First-principles data

## K₃SrCe₂O₆ (potassium strontium cerium oxide) [C2/m]
r²SCAN+U results
distance between the nearest cerium and oxygen atoms: 2.35 Å
distance between the nearest strontium and oxygen atoms: 2.54 Å
distance between the nearest potassium and oxygen atoms: 2.73 Å

## BrCl₄LiPb₂ [C2/m]
r²SCAN+rVV10 results
distance between the nearest lithium and chlorine atoms: 2.56 Å
distance between the nearest lead and chlorine atoms: 2.85 Å
distance between the nearest lead and bromine atoms: 3.10 Å

## CaNi₃Ge₂ (calcium nickel germanide) [P6₃/mmc]
DFT-r2SCAN results
unscreened plasma frequency: 5.03 eV
square root of the mean-square Fermi velocity: 5.93 ×10⁵ m/s
figure of merit ρ0λ: 12.4 ×10⁻¹⁶ Ω m²
ħω_p,min: 1.74 eV
ωp,max: 6.04 eV
resistivity × MFP along the best axis: 8.88 ×10⁻¹⁶ Ω m²

## B₂GeRh₅Zn₂ [P4/mbm]
DFT-r2SCAN results
Rh 4d contribution to N(EF) in states per eV per Rh atom: 0.33
Zn 3d contribution to N(EF) in states per eV per Zn atom: 0.004
Ge 4s contribution to N(EF) in states per eV per Ge atom: 0.004
Ge 4p contribution to N(EF) in states per eV per Ge atom: 0.11
B 2p contribution to N(EF) in states per eV per B atom: 0.076